* second transition state for Sc–N bond cleavage in ScF2(H2O)-NHSc(OH)2(H2O) (ScN cluster model) by H3PO4 in aqueous solution, 3 further explicit waters, etchant at 1 mol/L, a path on which the metal first binds the new group; at this point: Sc-N breaks and H transfer: ωB97M-V/SMD//B3LYP-D4 Sc-N Wiberg bond order (bond to the leaving group) 0.11, net atomic charge of the scandium centre from intrinsic atomic orbitals 1.46 e, leaving N atom charge (IAO) -0.99 e